HSE06 ΔSCF on r²SCAN+rVV10 geometries predicts that a surface O atom (bonded to H and 2 La; 0.1 Å above the adsorbate-free surface's top heavy atom) beside reacted HCOOH (split into CHO2 (on La) and H (on O)) on (0001) face of hexagonal-phase La2O3 after hydroxylation, with OH at an areal density of 10.0 nm⁻² (at a coverage of 0.83/nm²) (remark: its lab check passed, but had no case like this; one of several forms of this termination; the surface is metastable, as it has a lower form; the substrate's O line converged slowly; other products may be lower; a little less sure, as it converged slowly) has an O 1s BE shift from the substrate signal of 2.01 eV.

r²SCAN ΔSCF on r²SCAN+rVV10 geometries predicts that an O atom (bonded to N, and to Hf of the surface) of intact adsorbed N2O on hydroxylated monoclinic HfO2 (001) facet with 7.6 μ-OH groups per nm² (at a coverage of 0.95/nm²) (remark: not checked against measurements; less sure, as electrons probably drifted into a level that the hole pulls down) has an O 1s core-electron binding energy shift (ΔCEBE) relative to O bound to N in an isolated N2O molecule of -0.82 eV and an O 1s core-level shift minus its initial-state part, relative to O bonded to N in gas-phase N2O of -1.64 eV.

r²SCAN ΔSCF gives a hydroxyl's O at an O vacancy holding two H (charge +2) in a-InGaZnO (In:Ga:Zn = 5:1:3) (remark: a learned potential made the glass; without the cell's charged background, about 0.2 eV higher per unit of positive charge; some sites include a lasting rearrangement of the glass) a mean O 1s core-level binding-energy shift over 6 sites (relative to the O mean in the defect-free film) of 1.40 eV, a ΔBE(O 1s) relative to the O mean in the defect-free film (min of 6 sites) of 0.97 eV, a highest of 6 site-resolved oxygen 1s binding-energy shifts, with the oxygen mean in the defect-free film taken as zero of 1.66 eV, an average O 1s binding energy shift of the 3 O atoms coordinated by 3 In, with respect to the O average in the defect-free film of 1.24 eV and a mean core-level binding-energy shift ΔEB of O 1s (3 sites bonded to 1 In and 2 Zn, zero at the O average of the defect-free film) of 1.55 eV.

PBEsol ΔSCF on r²SCAN+rVV10 geometries gives an O atom (in C3H9O4Si; bonded to 2 O) of the adsorbed product of the step O-SiHMe(OEt)* + O3 → O-SiH(OEt)(OOOMe)* (earlier: SiHMe(OEt)2 binds at O-H and loses OEt as EtOH) on α-cristobalite SiO2(101) with 4.9 single silanols per nm² (coverage 0.61 per nm²) (remark: not checked against measurements; the product may have lower forms; less sure, as electrons probably drifted into a level that the hole pulls down) an O 1s core-level shift relative to O bonded to 2 O in gas-phase O3 of -6.76 eV.

HSE06 ΔSCF gives an O atom (bonded to 2 Si at 1.60 to 1.69 Å with an angle of 115°; 2.3 Å from the defect's centre; 2.8 Å into the amorphous SiO2 from the interface at the Si face (0001) of 4H-SiC) at interstitial H (charge -1; 3.1 Å into the amorphous SiO2 from the interface at the Si face (0001) of 4H-SiC) in a stack of nitrided 4H-SiC/SiO2 stack with (0001) and (000-1) interfaces (remark: atoms' shifts narrowly missed their lab check; one small model of the interface) a change in the same atom's O 1s binding energy on introducing the defect of -1.93 eV.

HSE06 ΔSCF on r²SCAN geometries gives an O atom (neighbours Ga at 1.85 Å (which has 4 O), Ga at 1.89 Å (4 O), Zn at 2.13 Å (2 O), Zn at 2.20 Å (5 O); 3.36 Å from the defect) at an O vacancy holding one H (charge -1; as H on metal; the missing O was bonded to 1 Ga and 3 Zn; nearest metals Zn at 1.6 Å, Zn at 2.2 Å, Zn at 2.2 Å, Ga at 2.3 Å and Zn at 3.3 Å) in amorphous Ga-Zn oxide (Ga:Zn = 1:5) (remark: not checked against measurements; a learned potential made the glass; it may ionize in a larger cell; metals trap two of the electrons, and in HSE06 such forms are almost never as stable as charge +1; without the cell's charged background, about 0.2 eV higher per unit of positive charge) an EB(O 1s) − ⟨EB(O 1s, defect-free film)⟩ of -0.06 eV.

LAK ΔSCF on r²SCAN geometries predicts that an O atom (neighbours Ga at 1.82 Å (which has 4 O), Zn at 2.02 Å (3 O), In at 2.31 Å (6 O), In at 2.42 Å (6 O); 3.15 Å from the defect) at an O vacancy holding one H (charge +1; as H on metal; the missing O was bonded to 3 In and 1 Zn; nearest metals In at 1.8 Å, Zn at 2.0 Å, In at 2.2 Å, Ga at 3.5 Å and Zn at 3.7 Å) in amorphous In-Ga-Zn oxide (In:Ga:Zn = 2:1:2) (remark: not checked against measurements; a learned potential made the glass; includes a lasting rearrangement of the glass; without the cell's charged background, about 0.2 eV higher per unit of positive charge) has an EB(O 1s) − ⟨EB(O 1s, defect-free film)⟩ of 0.28 eV.

r²SCAN ΔSCF gives an Y-on-Zr substitution complexed with an O vacancy in m-zirconium(IV) oxide (charge +1, on the O site with 3 Zr at 2.05 to 2.16 Å, atom: O with 2 Zr at 2.00 to 2.11 Å and 1 Y at 2.24 Å, 2.2 Å from the defect) (remark: such values missed their lab check) an O 1s XPS chemical shift vs. the equivalent site in the defect-free crystal of 0.20 eV, an O 1s XPS chemical shift vs. the mean of all oxygen sites in the defect-free crystal of -0.03 eV, an initial-state term of ΔEB(O 1s) (defective minus perfect crystal, same site) of 0.19 eV and a screening contribution to the O 1s binding-energy shift with respect to the corresponding site in the pristine crystal of 0.01 eV.

LAK ΔSCF on r²SCAN geometries predicts that an O atom (neighbours Ga at 1.88 Å (which has 5 O), Zn at 1.97 Å (4 O), Zn at 2.01 Å (4 O), Ga at 2.06 Å (5 O)) in a-InGaZnO (In:Ga:Zn = 2:3:1) (non-defective cell, melt-quench realization 5) (remark: not checked against measurements; a learned potential made the glass) has an EB(O 1s) − ⟨EB(O 1s, defect-free film)⟩ of 0.24 eV.

HSE06 ΔSCF on r²SCAN geometries gives an O atom (of a hydroxyl; neighbours In at 2.26 Å (which has 6 O), In at 2.32 Å (6 O); H at 0.973 Å; 0.97 Å from the defect) at interstitial H (charge +1; as a hydroxyl; nearest metals In at 2.5 Å, Ga at 2.6 Å, In at 2.6 Å, Ga at 2.8 Å and In at 2.8 Å) in amorphous In-Ga oxide (In:Ga = 2:1) (remark: a learned potential made the glass; without the cell's charged background, about 0.2 eV higher per unit of positive charge) an EB(O 1s) − ⟨EB(O 1s, defect-free film)⟩ of 1.21 eV.

PBEsol ΔSCF on r²SCAN+rVV10 geometries gives an O atom (bonded to Mo; accepting 2 H bonds from O; one of 2 alike) of intact adsorbed MoO2Cl2 on AlN(0001) with 75% OH and 25% H2O on the top-layer Al sites (at a coverage of 1.00/nm²) (remark: not checked against measurements; the slab has an unscreened polarization field; the surface is metastable, as it has a lower form; less sure, as electrons probably drifted into a level that the hole pulls down) an O 1s core-electron binding energy shift (ΔCEBE) relative to O bound to Mo in an isolated MoO2Cl2 molecule of -2.10 eV.

PBEsol ΔSCF on HSE06 geometries gives an O atom (bonded to 1 H at 0.97 Å, 2 Zn at 1.97 to 2.00 Å and 1 In at 2.44 Å; bonded to the added H; 1.1 Å into the amorphous InGaZnO4 from the interface) at an O vacancy with added H (charge +3; 0.3 Å into the amorphous InGaZnO4 from the interface) in a stack of amorphous SiO2 on amorphous InGaZnO4 (model 2) (remark: atoms' shifts narrowly missed their lab check; one small model of the interface; includes a wider rearrangement of the stack; atoms move off their sites; the passivant doesn't stay bonded at the defect) a change in the same atom's O 1s binding energy on introducing the defect of 3.14 eV, an O 1s initial-state shift referenced to the same atom without the defect of 2.43 eV and a final-state (screening) contribution to the O 1s binding energy shift relative to the same atom in the defect-free structure of 0.71 eV.

PBEsol ΔSCF on r²SCAN+rVV10 geometries gives an O atom (bonded to C, and to Al of the surface) of intact adsorbed hexafluoroacetylacetone (enol) on amorphous Al2O3 with 7.2 F per nm² (coverage 0.90 per nm²) (remark: not checked against measurements; one small patch, and a learned potential made the glass; the surface is metastable, as it has a lower form) an O 1s XPS binding-energy shift relative to O bonded to C in gaseous 1,1,1,5,5,5-hexafluoro-2,4-pentanedione of 0.35 eV.

HSE06 ΔSCF predicts that an O atom (bonded to 1 Al at 1.88 Å, 1 Zn at 1.94 Å and 1 In at 2.11 Å; bonded to the added Al; 1.3 Å into the amorphous In3GaZn2O8 from the interface) at Al on In's site with added H (charge +1; 0.6 Å into the amorphous In3GaZn2O8 from the interface) in a stack of amorphous HfO2 on an amorphous In3GaZn2O8 substrate (remark: atoms' shifts narrowly missed their lab check; one small model of the interface) has a change in the same atom's O 1s binding energy on introducing the defect of -0.22 eV.

PBEsol ΔSCF on HSE06 geometries predicts that an O atom (bonded to 2 Si at 1.64 to 1.65 Å with an angle of 137°; 2.6 Å from the defect's centre; 0.2 Å into the Si0.75Ge0.25 from the Si0.75Ge0.25/SiO2 interface at the channel's lower face) at interstitial H (charge +1; 1.4 Å into the amorphous SiO2 from the Si0.75Ge0.25/SiO2 interface at the channel's lower face) in a stack of HfO2/SiO2 on Si0.75Ge0.25(001) strained to Si (remark: atoms' shifts narrowly missed their lab check; one small model of the interface; the alloy is an ordered stand-in; not converged with the cell's size) has a change in the same atom's O 1s binding energy on introducing the defect of 0.06 eV, an O 1s initial-state shift referenced to the same atom without the defect of 0.34 eV and a final-state (screening) contribution to the O 1s binding energy shift relative to the same atom in the defect-free structure of -0.28 eV.

HSE06 ΔSCF on r²SCAN geometries predicts that a random atom in a-InGaZnO (In:Ga:Zn = 1:2:1) (pristine structure) (remark: not checked against measurements; a learned potential made the glass) has a mean core-level binding-energy shift ΔEB of O 1s (7 sites bonded to 2 In and 1 Ga, zero at the O average of the defect-free film) of -0.37 eV, an average O 1s chemical shift for oxygen bonded to 2 In, 1 Ga and 1 Zn (6 sites, relative to the mean oxygen binding energy in the defect-free film) of -0.18 eV, a mean core-level binding-energy shift ΔEB of O 1s (14 sites bonded to 1 In and 2 Ga, zero at the O average of the defect-free film) of 0.05 eV, an average O 1s chemical shift for oxygen bonded to 1 In, 2 Ga and 1 Zn (4 sites, relative to the mean oxygen binding energy in the defect-free film) of 0.36 eV, an average O 1s chemical shift for oxygen bonded to 1 In, 1 Ga and 1 Zn (8 sites, relative to the mean oxygen binding energy in the defect-free film) of -0.23 eV and an average O 1s chemical shift for oxygen bonded to 1 In, 1 Ga and 2 Zn (4 sites, relative to the mean oxygen binding energy in the defect-free film) of -0.06 eV.